The random-alloy phase of CdxSr1−xS (x = 0.979) [P63mc] was studied in r2SCAN+rVV10, where its mean nearest neighbour distances (Cd–S) equals 2.54 Å and its mean nearest neighbour distances (Sr–S) equals 2.82 Å.
The random-alloy phase of TaxHf1−xB2 (x = 0.25) [P6/mmm] was studied in DFT (r2SCAN), where its mean nearest neighbour distances (Ta–B) equals 2.48 Å and its mean nearest neighbour distances (Hf–B) equals 2.49 Å.
Within r2SCAN+rVV10, the random-alloy phase of Mo(S1−xSex)2 (x = 0.757) [R3m] is found to have a mean nearest neighbour distances (Mo–S) of 2.41 Å and a mean nearest neighbour distances (Mo–Se) of 2.53 Å.
The random-alloy phase of CuAl(S1−xSex)2 (x = 0.75) [I-42d] was studied in DFT (r2SCAN), where its mean nearest neighbour distances (Cu–S) equals 2.30 Å, its mean nearest neighbour distances (Cu–Se) equals 2.43 Å, its mean nearest neighbour distances (Al–S) equals 2.29 Å and its mean nearest neighbour distances (Al–Se) equals 2.40 Å.
The random-alloy phase of NbxW1−xS2 (x = 0.5) [R3m] was studied in r2SCAN+rVV10, where its mean nearest neighbour distances (Nb–S) equals 2.46 Å and its mean nearest neighbour distances (W–S) equals 2.41 Å.
Within DFT (r2SCAN), the random-alloy phase of Cu2ZnSn0.875Ge0.125S4 [Pmn21] is found to have a mean nearest neighbour distances (Sn–S) of 2.43 Å and a mean nearest neighbour distances (Ge–S) of 2.27 Å.
Within r2SCAN+U, a random alloy of Sr2Mo0.75Ru0.25O4 [I4/mmm] (remark: One of its two starts of the spins gave no result, and may have been far lower, so its energies are only upper limits) is found to have a mean nearest neighbour distances (Mo–O) of 2.00 Å and a mean nearest neighbour distances (Ru–O) of 2.01 Å.
The random-alloy phase of PdTe1−xSbx (x = 0.25) [P63/mmc] was studied in DFT (r2SCAN), where its mean nearest neighbour distances (Pd–Te) equals 2.81 Å and its mean nearest neighbour distances (Pd–Sb) equals 2.77 Å.
The random-alloy phase of SrZnAsxSb1−xF (x = 0.233) [P4/nmm] was studied in DFT (r2SCAN), where its mean nearest neighbour distances (Zn–As) equals 2.57 Å and its mean nearest neighbour distances (Zn–Sb) equals 2.72 Å.
The random-alloy phase of Cu1−xAlx (x = 0.254) [Fm-3m] was studied in DFT (r2SCAN), where its mean nearest neighbour distances (Cu–Cu) equals 2.58 Å, its mean nearest neighbour distances (Cu–Al) equals 2.57 Å and its mean nearest neighbour distances (Al–Al) equals 2.72 Å.
Within DFT (r2SCAN), the random-alloy phase of V3Si0.25Ga0.75 [Pm-3n] is found to have a mean nearest neighbour distances (V–Si) of 2.62 Å and a mean nearest neighbour distances (V–Ga) of 2.68 Å.
The random-alloy phase of Sr2V0.5Sn0.5O4 [I4/mmm] was studied in r2SCAN+U, where its mean nearest neighbour distances (V–O) equals 1.94 Å and its mean nearest neighbour distances (Sn–O) equals 2.04 Å.
Within DFT (r2SCAN), the random-alloy phase of Ti1.5Ta1.5AlC2 [P63/mmc] is found to have a mean nearest neighbour distances (Ti–C) of 2.15 Å and a mean nearest neighbour distances (Ta–C) of 2.18 Å.
The random-alloy phase of Sc2Te0.75Se2.25 [Fddd] was studied in r2SCAN+rVV10, where its mean nearest neighbour distances (Sc–Te) equals 2.88 Å and its mean nearest neighbour distances (Sc–Se) equals 2.71 Å.
Within DFT (r2SCAN), the random-alloy phase of CrxZr1−xN (x = 0.75) [Fm-3m] is found to have a mean nearest neighbour distances (Cr–N) of 2.13 Å and a mean nearest neighbour distances (Zr–N) of 2.20 Å.
Within DFT (r2SCAN), the random-alloy phase of Sr3Al2SnSi [Immm] is found to have a mean nearest neighbour distances (Al–Sn) of 2.72 Å and a mean nearest neighbour distances (Al–Si) of 2.53 Å.
Within DFT (r2SCAN), the random-alloy phase of PbZrxHf1−xO3 (x = 0.75) [Pbam] is found to have a mean nearest neighbour distances (Zr–O) of 2.11 Å and a mean nearest neighbour distances (Hf–O) of 2.10 Å.
Within r2SCAN+rVV10, the random-alloy phase of PtxPo1−xS2 (x = 0.629) [P-3m1] is found to have a mean nearest neighbour distances (Pt–S) of 2.41 Å and a mean nearest neighbour distances (Po–S) of 2.72 Å.
The random-alloy phase of PbTe1−xSex (x = 0.257) [Fm-3m] was studied in r2SCAN+rVV10, where its mean nearest neighbour distances (Pb–Te) equals 3.23 Å and its mean nearest neighbour distances (Pb–Se) equals 3.12 Å.
Within DFT (r2SCAN), the random-alloy phase of Zr5Pt1.5Ir1.5 [P63/mcm] is found to have a mean nearest neighbour distances (Zr–Pt) of 2.90 Å, a mean nearest neighbour distances (Zr–Ir) of 2.87 Å, a mean nearest neighbour distances (Pt–Pt) of 3.20 Å, a mean nearest neighbour distances (Pt–Ir) of 3.20 Å and a mean nearest neighbour distances (Ir–Ir) of 3.22 Å.
Within r2SCAN+rVV10, a random alloy of HfSe1.875S1.125 [P21/m] is found to have a mean nearest neighbour distances (Hf–Se) of 2.76 Å, a mean nearest neighbour distances (Hf–S) of 2.69 Å, a mean nearest neighbour distances (Se–Se) of 2.36 Å, a mean nearest neighbour distances (Se–S) of 2.23 Å and a mean nearest neighbour distances (S–S) of 2.08 Å.
The random-alloy phase of InxGa1−xN (x = 0.75) [P63mc] was studied in DFT (r2SCAN), where its mean nearest neighbour distances (In–N) equals 2.16 Å and its mean nearest neighbour distances (Ga–N) equals 1.98 Å.
The random-alloy phase of Cu1−xAlx (x = 0.508) [Fm-3m] was studied in DFT (r2SCAN), where its mean nearest neighbour distances (Cu–Cu) equals 2.66 Å, its mean nearest neighbour distances (Cu–Al) equals 2.63 Å and its mean nearest neighbour distances (Al–Al) equals 2.73 Å.
Within DFT (r2SCAN), the random-alloy phase of ScxMg1−xNi2Sn (x = 0.75) [Fm-3m] is found to have a mean nearest neighbour distances (Sc–Ni) of 2.68 Å and a mean nearest neighbour distances (Mg–Ni) of 2.68 Å.
The random-alloy phase of GexSn1−xS (x = 0.25) [Pnma] was studied in r2SCAN+rVV10, where its mean nearest neighbour distances (Ge–S) equals 2.44 Å and its mean nearest neighbour distances (Sn–S) equals 2.64 Å.
The random-alloy phase of Cu2HgSiSe2S2 [Pmn21] was studied in DFT (r2SCAN), where its mean nearest neighbour distances (Cu–Se) equals 2.43 Å, its mean nearest neighbour distances (Cu–S) equals 2.30 Å, its mean nearest neighbour distances (Hg–Se) equals 2.66 Å, its mean nearest neighbour distances (Hg–S) equals 2.61 Å, its mean nearest neighbour distances (Si–Se) equals 2.29 Å and its mean nearest neighbour distances (Si–S) equals 2.16 Å.
Within DFT (r2SCAN), the random-alloy phase of GexSi1−xO2 (x = 0.738) [P42/mnm] is found to have a mean nearest neighbour distances (Ge–O) of 1.88 Å and a mean nearest neighbour distances (Si–O) of 1.80 Å.
A random alloy of MgVAlO4 [I41/amd] was studied in r2SCAN+U, where its mean nearest neighbour distances (V–O) equals 2.02 Å and its mean nearest neighbour distances (Al–O) equals 1.92 Å.
The random-alloy phase of CuxPd1−xRhO2 (x = 0.733) [R-3m] was studied in DFT (r2SCAN), where its mean nearest neighbour distances (Cu–O) equals 1.85 Å and its mean nearest neighbour distances (Pd–O) equals 1.97 Å.
The random-alloy phase of CdxPb1−xTe (x = 0.939) [F-43m] was studied in r2SCAN+rVV10, where its mean nearest neighbour distances (Cd–Te) equals 2.83 Å and its mean nearest neighbour distances (Pb–Te) equals 3.09 Å.
The random-alloy phase of LaCuxPt1−xGe2 (x = 0.5) [Cmcm] was studied in DFT (r2SCAN), where its mean nearest neighbour distances (Cu–Ge) equals 2.47 Å and its mean nearest neighbour distances (Pt–Ge) equals 2.51 Å.
The random-alloy phase of BxAl1−xAs (x = 0.969) [F-43m] was studied in DFT (r2SCAN), where its mean nearest neighbour distances (B–As) equals 2.08 Å and its mean nearest neighbour distances (Al–As) equals 2.32 Å.